At the r2SCAN+SOC level, Pb substituting for In (next to 1 P and 3 Sb) in In3Ga3PSb5 (Cm) (1 in 9) (remark: doubtful: it includes the strain energy of another functional's geometry) shows a substitution energy of 1.15 eV.
According to DFT (PBEsol), the AsPRh(100) surface (P2<sub>1</sub>) (16.2 Å film) has an ionization energy of 5.20 eV.
At the OFR2 level, C<sub>i</sub><sup>0</sup> in RhZn<sub>7</sub> (Fm-3m) (32-atom cell, Zn-rich) (remark: doubtful: it includes the strain energy of another functional's geometry) shows a formation energy E<sub>f</sub> of 2.75 eV.
According to r2SCAN+rVV10, the (11-20) surface of MgCuP (P63mc) (7.9 Å film) has a conduction band minimum below the vacuum level of 2.98 eV.
According to r2SCAN meta-GGA, C<sub>i</sub><sup>0</sup> in CHf<sub>5</sub>N<sub>7</sub>Nb<sub>3</sub> (Pm) (32-atom cell) has a largest host-atom relaxation distance of 0.598 Å.
At the HSE06+D3(BJ) level, Sn substituting for As in Sb2AsS2 (C2/m) (1 in 6) shows a calculated largest energy gap near the Fermi level of 0.394 eV and a calculated HOMO-LUMO gap of 0.000 eV.
At the DFT (PBEsol) level, Ta2Nb2Cr3 (P3m1) shows an average DOS within approximately ±0.4 eV of the Fermi level of 0.930 states/eV per atom and a ΔE<sub>mix</sub> vs. P6/mmm Ta<sub>4</sub>Cr<sub>3</sub> and P6/mmm Nb<sub>4</sub>Cr<sub>3</sub> of 0.710 meV/atom.
At the r2SCAN meta-GGA level, neutral Ag on the Rb site in RbLiAg2Br4 (I222, orthorhombic) (32-atom host supercell) shows a mean outward relaxation of the nearest neighbours around the defect of -0.197 Å and a largest host-atom relaxation distance of 0.524 Å.
At the r2SCAN meta-GGA level, Va<sub>Hf</sub><sup>0</sup> in B33 HfPt (Cmcm) (24-atom cell) shows an average DOS within approximately ±0.4 eV of the Fermi level of 0.534 states/eV per atom.
At the r2SCAN meta-GGA level, the CoNi<sub>2</sub>Zn(100) surface (I4/mmm) (5.3 Å film) shows a work function φ of 4.70 eV.
At the r2SCAN+D3(BJ) level, a 2D form of InSnTe (R-3m) (1 layer) shows an ionization energy of 4.89 eV.
At the r2SCAN+D3(BJ) level, Ca5InGa2 (I4/mcm) shows an average DOS within approximately ±0.4 eV of the Fermi level of 0.706 states/eV per atom.
At the DFT (PBEsol) level, Fe<sub>3</sub>Ta<sub>2</sub>V (P6<sub>3</sub>/mmc) shows a transverse acoustic velocity v<sub>T</sub> in polycrystalline form of 2.611 km/s and a θ<sub>D</sub> from elastic constants of 371.8 K.
According to rSCAN, a 2D form of ordered GeS<sub>0.5</sub>Te<sub>0.5</sub> (Pmc2<sub>1</sub>) (2 layers) (remark: doubtful) has an electron effective mass of 0.51 mₑ.
At the DFT (PBEsol) level, the Au<sub>6</sub>Hf<sub>2</sub>Ru(001) surface (C2/m) (18.5 Å film) shows a work function φ of 4.60 eV.
According to r2SCAN+rVV10, a neutral Hf vacancy (14-fold site) in Hf6FeGe2 (P31m) (27-atom cell) has an average DOS within approximately ±0.4 eV of the Fermi level of 0.814 states/eV per atom.